First-principles data

Within DFT (PBEsol), a (11-20)-oriented surface of CaScCu<sub>2</sub>Ga<sub>2</sub> [P-3m1] (8.6 Å thick) is found to have a work function Φ of 4.0 eV.
Within DFT (r2SCAN), the (100) surface of CaPtCuGa2 [P4/nmm] (4.3 Å film) is found to have a work function Φ of 3.2 eV.
Within hybrid DFT (HSE06), a (11-20)-oriented surface of PdNi<sub>2</sub>InSb [P3m1] (6.3 Å thick) is found to have a work function Φ of 4.5 eV.
Within WC, a (100)-oriented surface of HfRuSi [Pnma] (15.9 Å thick) is found to have a work function Φ of 4.8 eV.